Simulation summary

| crystal | functional | remark | result |
|---|---|---|---|
| amorphous Al–Mg–O (34.7 at.% Al, 6.6 at.% Mg and 58.7 at.% O) | r2SCAN with HSE06's shift | a learned potential made the glass | calculated Tauc gap 5.23 eV; refractive index at 633 nm 1.669 |
| amorphous Hf67Mg33 oxide | r2SCAN+rVV10 | a learned potential made the glass | density 7.998 g/cm³; Young's modulus 145 GPa; mean coordination of the cations 5.90; mean bond length 2.089 Å; formation energy -3.53 eV/atom |
| amorphous Hf–Si–O–N (32.1 at.% Hf, 3.2 at.% Si, 53.1 at.% O and 11.7 at.% N) | r2SCAN+rVV10 | a learned potential made the glass | density 9.097 g/cm³; Young's modulus 153 GPa; mean coordination of the cations 6.00; mean bond length 2.093 Å; formation energy -3.26 eV/atom |
| amorphous Hf–Al–Si–Zr–O (12.3 at.% Hf, 10.9 at.% Al, 9.1 at.% Si, 2.8 at.% Zr and 64.9 at.% O) | DFT-r2SCAN | a learned potential made the glass | static dielectric constant 10.4 |
| amorphous Al–Hf–La–O–N (21 at.% Al, 14.4 at.% Hf, 3.5 at.% La, 51.9 at.% O and 9.2 at.% N) | r2SCAN with HSE06's shift | a learned potential made the glass | calculated Tauc gap 4.48 eV; refractive index at 633 nm 1.990 |
| amorphous Si–Mg–La–O (24.1 at.% Si, 6.9 at.% Mg, 5.5 at.% La and 63.4 at.% O) | r2SCAN+rVV10 | a learned potential made the glass | density 3.240 g/cm³; Young's modulus 76.7 GPa; mean coordination of the cations 4.59; mean bond length 1.912 Å; formation energy -3.10 eV/atom |
| amorphous Si62Ca29P9 oxide | r2SCAN+rVV10 | a learned potential made the glass | density 2.592 g/cm³; Young's modulus 63.5 GPa; mean coordination of the cations 4.59; mean bond length 1.904 Å; formation energy -3.05 eV/atom |
| amorphous Zn–Hf–Ga–O (32.7 at.% Zn, 8.9 at.% Hf, 3.1 at.% Ga and 55.3 at.% O) | DFT-r2SCAN | a learned potential made the glass | static dielectric constant 14.4 |
| amorphous GeSeS (atomic ratio Ge:Se:S = 13:75:12) | r2SCAN with HSE06's shift | a learned potential made the glass | refractive index at 1550 nm 2.458 |
| amorphous Si–Sr–O (31.5 at.% Si, 2.7 at.% Sr and 65.8 at.% O) | DFT-r2SCAN | a learned potential made the glass | formation energy -2.938 eV/atom |
| amorphous Sn–Ga–Hf–In–O (20.3 at.% Sn, 7.7 at.% Ga, 4.9 at.% Hf, 2.1 at.% In and 65 at.% O) | r2SCAN+rVV10 | a learned potential made the glass | density 6.804 g/cm³; Young's modulus 136 GPa; mean coordination of the cations 5.72; mean bond length 2.051 Å; formation energy -2.09 eV/atom |
| amorphous Hf–Ba–Ti–Al–O (15.8 at.% Hf, 11.3 at.% Ba, 7.5 at.% Ti, 3 at.% Al and 62.4 at.% O) | r2SCAN with HSE06's shift | a learned potential made the glass | calculated Tauc gap 4.69 eV; refractive index at 633 nm 1.956 |
| amorphous Hf–Ba–O (21.3 at.% Hf, 18.1 at.% Ba and 60.6 at.% O) | r2SCAN with HSE06's shift | a learned potential made the glass | calculated Tauc gap 5.24 eV; refractive index at 633 nm 1.908 |
| amorphous B–Al–Si–O (19.6 at.% B, 11.2 at.% Al, 7.7 at.% Si and 61.5 at.% O) | DFT-r2SCAN | a learned potential made the glass | static dielectric constant 4.96 |
| amorphous B–Si–P–Li–O (20.1 at.% B, 9.8 at.% Si, 4.2 at.% P, 3.8 at.% Li and 62.1 at.% O) | DFT-r2SCAN | a learned potential made the glass | static dielectric constant 4.41 |
| amorphous Hf–Al–Ta–Zr–O (14.8 at.% Hf, 7.7 at.% Al, 6.1 at.% Ta, 5 at.% Zr and 66.4 at.% O) | DFT-r2SCAN | a learned potential made the glass | static dielectric constant 17.4 |
| amorphous Al–Hf–W–Nb–O (8.4 at.% Al, 8.1 at.% Hf, 7.5 at.% W, 7.1 at.% Nb and 68.9 at.% O) | r2SCAN with HSE06's shift | a learned potential made the glass | calculated Tauc gap 4.25 eV; refractive index at 633 nm 1.927 |
| amorphous GeAsSbSe (atomic ratio Ge:As:Sb:Se = 5:31:7:57) | DFT-r2SCAN | a learned potential made the glass | static dielectric constant 12.6 |
| amorphous Si–Sr–O–N (33.5 at.% Si, 10 at.% Sr, 15.2 at.% O and 41.2 at.% N) | r2SCAN+rVV10 | a learned potential made the glass | density 3.337 g/cm³; Young's modulus 135 GPa; mean coordination of the cations 4.66; mean bond length 2.059 Å; formation energy -1.67 eV/atom |
| amorphous SbSeS (atomic ratio Sb:Se:S = 5:82:13) | r2SCAN with HSE06's shift | a learned potential made the glass | refractive index at 1550 nm 2.628 |
| amorphous Si–B–P–La–O (21.6 at.% Si, 6.5 at.% B, 3.4 at.% P, 2.7 at.% La and 65.7 at.% O) | DFT-r2SCAN | a learned potential made the glass | static dielectric constant 4.85 |
| amorphous Ge17Sb11Te72 | r2SCAN with HSE06's shift | a learned potential made the glass | refractive index at 1550 nm 4.447 |
| amorphous Si–Al–P–O (17.8 at.% Si, 8.4 at.% Al, 7.4 at.% P and 66.5 at.% O) | DFT-r2SCAN | a learned potential made the glass | static dielectric constant 4.30 |
| amorphous Ga59In22Si19 oxide | DFT-r2SCAN | a learned potential made the glass | static dielectric constant 11.6 |
| amorphous GeAsSe (atomic ratio Ge:As:Se = 33:7:60) | DFT-HSE06 | a learned potential made the glass | calculated gap without tail states 2.18 eV |
| amorphous GaSbTe (atomic ratio Ga:Sb:Te = 12:50:38) | r2SCAN+rVV10 | a learned potential made the glass | density 5.881 g/cm³; Young's modulus 28.4 GPa; mean coordination 2.99; mean bond length 2.829 Å; formation energy -0.0332 eV/atom |
| amorphous SiBN:H (23 at.% Si, 42 at.% B, 12 at.% N and 23 at.% H, 1.703 g/cm3) | r2SCAN+rVV10 | a learned potential made the glass | Young's modulus 77.5 GPa; mean coordination 4.51; mean bond length 1.875 Å; formation energy -0.105 eV/atom; pressure -1.5 GPa |
| amorphous Sn71Ga22Ge7 oxide | DFT-r2SCAN | a learned potential made the glass | static dielectric constant 14.2 |
| amorphous Si–Al–Zr–O (25.7 at.% Si, 5.8 at.% Al, 2.7 at.% Zr and 65.7 at.% O) | r2SCAN+rVV10 | a learned potential made the glass | density 2.542 g/cm³; Young's modulus 73.2 GPa; mean coordination of the cations 4.11; mean bond length 1.685 Å; formation energy -3.02 eV/atom |
| amorphous Zn–Sn–In–O (27.4 at.% Zn, 13.3 at.% Sn, 2.1 at.% In and 57.2 at.% O) | DFT-r2SCAN | a learned potential made the glass | static dielectric constant 14.4 |
| amorphous Sn–In–Zn–O (22.5 at.% Sn, 9.5 at.% In, 4.4 at.% Zn and 63.6 at.% O) | DFT-r2SCAN | a learned potential made the glass | static dielectric constant 14.4 |
| amorphous AsS (atomic ratio As:S = 44:56) | r2SCAN+D3 | a learned potential made the glass | formation energy -0.0551 eV/atom |